## ZnSr₃Hg₄O₈ [R3̄m]
HSE06+BSE results
binding energy Eb of the lowest-energy direct exciton: 0.834 eV
589 nm refractive index with excitonic contributions included: 2.121